Formula; Space group; Theory; Average distance from the Te site to its 6 nearest neighbors [Å]
Pb₃SnTe₄; C2/m, no. 12; r2SCAN meta-GGA; 3.248
Tl3TeCl; C2/m; r²SCAN+rVV10; 3.226
K₂AcLaTe₄; P2/m, no. 10; r2SCAN meta-GGA; 3.442
Li₂MgSnTe₄; P2/m, no. 10; r2SCAN meta-GGA; 2.993
SrCa₄CdTe₆; C2/m, no. 12; HSE06 hybrid DFT; 3.197